DFT results

When CaKO4RbSn (space group P2/m) is calculated with MACE-MPA-0+D3(BJ) (machine-learned potential), the transverse speed of sound in a polycrystal is 3.179 km/s and the elastic Debye temperature is 421.3 K.

When FePo6Sc5 (space group P-31m) is calculated with PBEsol (remark: not the ground state), the transverse speed of sound in a polycrystal is 1.774 km/s and the elastic Debye temperature is 198.5 K.

We ran PET-OMat-S (machine-learned potential) on CsNiO2Rb (space group Cmcm) and found that its transverse speed of sound in a polycrystal is 1.590 km/s and its elastic Debye temperature is 180.0 K.

When Ag3CoLa2Si4 (space group C222) is calculated with SevenNet-0 (machine-learned potential) (remark: not the ground state), the transverse speed of sound in a polycrystal is 2.228 km/s and the elastic Debye temperature is 278.8 K.

We ran PBEsol on O12Pb5Sn3 (space group P1) and found that its transverse speed of sound in a polycrystal is 2.168 km/s and its elastic Debye temperature is 293.9 K.

When Ba4Pd4SeTe3 (space group Imm2) is calculated with SevenNet-0 (machine-learned potential), the transverse speed of sound in a polycrystal is 1.601 km/s and the elastic Debye temperature is 173.9 K.

We ran PBEsol on HfO8SrV2 (space group C2/m) and found that its transverse speed of sound in a polycrystal is 2.630 km/s and its elastic Debye temperature is 351.3 K.

We ran PBEsol on O4ScV (space group P2/c) and found that its transverse speed of sound in a polycrystal is 3.570 km/s and its elastic Debye temperature is 553.3 K.